DFT results

compound & symmetry & system & functional & remark & result \\
\hline
InGaZnO4 (R3m) with Sc on 11.1% of the In sites (1.4×10²¹ cm⁻³) & - & crystal with Ga and Zn in separate layers, periodic array of neutral dopants, at the undoped r2SCAN lattice, no spin-orbit coupling & LAK on r2SCAN geometries & the same calculation in HSE06 missed its lab check & theoretical doped-minus-undoped band gap difference using the host-like band edges 0.122 eV \\
a single Sb adatom on TiN(111), with a full layer of O in the places of the next N & - & - & transition-state theory on RPBE with r2SCAN+rVV10's prefactor & the same calculation in r2SCAN+rVV10 missed its lab check on barriers; an idealized termination & jump rate per path along the easiest diffusion direction at 25 °C 1.5e+08 s⁻¹; jump rate per path along the easiest diffusion direction at 100 °C 1e+09 s⁻¹; jump rate per path along the easiest diffusion direction at 250 °C 9e+09 s⁻¹; jump rate per path along the easiest diffusion direction at 400 °C 3e+10 s⁻¹ \\
AlMo3 & Pm-3n & bound B–vacancy pair, with the vacancy on the Mo site,, B coordinated by 11 Mo and 1 Al, one Al displaced from its site onto the Mo sublattice, vacancy formation energy included, B from B2H6 with H2 as by-product, removed Mo referenced to elemental Mo & RPBE on rescaled r2SCAN geometries & not checked against measurements & solution energy without ZPE correction 2.62 eV; zero-point-corrected dissolution energy (zero-point term from r²SCAN) 2.24 eV \\
H-terminated Ge(110) (one H per top Ge) with 0.7 O per nm² adsorbed & - & reaction 1/2 O2(g) → O(surface), surface area of 1.36 nm² per cell & r2SCAN+rVV10 & this method missed its lab check on metals & mean reaction energy between zero coverage and this coverage -2.55 eV \\